Calculated properties

SOGGA run on nickel disulfide (NiS2), thin film exposing the (100) face, ~9 Å thick, outermost S replaced by O finished: calculated energy gap = 0.00 eV
rev-vdW-DF2 run on TiTaIr2Co4 [Pmm2], neutral Co vacancy (site 1 of 4), 32-atom cell finished: N(E) within ~0.4 eV of EF = 1.096 states/eV per atom
r2SCAN meta-GGA run on sodium perrhenate (NaReO4) [No. 88], (101) surface, 9.8 Å thick film finished: average distance from each atom to its closest neighbor = 1.849 angstrom, film thickness t from the outermost nuclear positions = 8.524 angstrom, smallest interatomic separation = 1.732 angstrom
r2SCAN meta-GGA run on TaCo4Al5(110) surface [No. 123], 6.0 Å thick film finished: electron work function = 4.69 eV
optB86b-vdW run on alpha-iron disilicide (remark: doubtful: it includes the strain energy of another functional's geometry) finished: E_f = -0.40 eV/atom; vs expt.: formation enthalpy -77.8 kJ/mol (tetragonal)
HSE06 hybrid DFT run on W4MoC5 [P-6m2] finished: bulk modulus = 419 GPa
DFT (PBEsol) run on Ca2Zr3O8 [C2/m] (remark: doubtful) finished: hole effective mass mh* harmonically averaged over directions = 1.959 mₑ
MACE-MPA-0 (machine-learned potential) run on ordered Sn0.25Si0.75O2 [No. 156] finished: volume per atom = 19.8 Å³ per atom
DFT-LDA run on sodium triniobate (NaNb3O8) [No. 72], substitutional Ti impurity at the Nb site (8-fold site), substituted fraction x = 1/6 (remark: doubtful: it includes the strain energy of another functional's geometry) finished: ΔE_sub = 1.93 eV
HSE06 hybrid DFT run on VIrCoAl [No. 216] (remark: doubtful) finished: calculated energy gap = 0.38 eV
DFT (PBEsol) run on Li3LaAs2, thin film exposing the (10-10) face, ~11 Å thick, outermost Li replaced by Ag finished: calculated minimum vertical band gap = 0.350 eV
PET-OMAD-S (machine-learned potential) run on TiCu3 [No. 194] (remark: without LO-TO splitting) finished: highest Γ-point phonon frequency = 263 cm^-1
r²SCAN-L run on Ti5VPb2O [No. 8] finished: N(E) within ~0.4 eV of EF = 0.911 states/eV per atom
BLYP run on TiGaF6 [No. 148], substitutional Sn impurity at the Ti site, substituted fraction x = 1/4 finished: N(E) within ~0.4 eV of EF = 0.280 states/eV per atom, spin polarisation of the electronic states near the Fermi level = 87.53 %, cell spin magnetic moment = 1.996 μB, maximum local spin moment = 0.613 μB
AM05 run on Fe6PtPdNi2(110) surface [No. 99], 7.5 Å thick film finished: electron work function = 4.32 eV
r²SCAN+D3(BJ)-ATM run on LiInI4O12, substitutional Ge impurity at the I site (site 2 of 2) in a sheet, substituted fraction x = 1/8 (remark: doubtful) finished: electron affinity = 6.35 eV
PBEsol+SOC run on Gd2Ni8SiGe [Immm] finished: magnetic moment = 1.17 Bohr magnetons per atom
DFT (PBEsol) run on Y5Se5S2 [C2/m], P substituting for S, 1 in 6 finished: N(E) within ~0.4 eV of EF = 0.146 states/eV per atom
r2SCAN meta-GGA run on corundum-type vanadium(III) oxide [No. 167] finished: N(E) within ~0.4 eV of EF = 0.478 states/eV per atom, spin polarisation of the electronic states near the Fermi level = 99.09 %, maximum local spin moment = 1.659 μB; vs expt.: ordered moment 1.2 μB (for V)
PBEsol+DMFT run on MnFeAl4 [P4/mmm] finished: calculated energy gap = 0.00 eV
HSE12s run on TiMoSi(10-10) surface [No. 189], 5.9 Å thick film finished: calculated energy gap = 0.00 eV
BEEF-vdW run on V5W4Ru(101) surface [No. 123], 8.9 Å thick film finished: electron work function = 4.05 eV
HSE06 hybrid DFT run on YGe [Pnma], (100) surface, 3.9 Å film finished: N(E) within ~0.2 eV of EF = 0.842 states/eV per atom
r2SCAN meta-GGA run on CdMo11Ir4 [Immm], close pair finished: N(E) within ~0.4 eV of EF = 0.955 states/eV per atom